Simulation summary

## KTlS3 in No. 36, +3.38% shear strain between [001] and [010]
GW (G₀W₀@HSE06) results
theoretical lowest direct bandgap: 2.317 eV

## SrAlSnH in No. 156
DFT-LDA results
cell volume per atom: 21 Å3/atom

## SnPbSi2O8 in P2/m
PBE0 results
theoretical lowest direct bandgap: 3.297 eV

## Sn2TiS3Se3 in No. 146
r²SCAN+rVV10 results
softest optical mode frequency at q = 0 (negative if unstable): 61.01 1/cm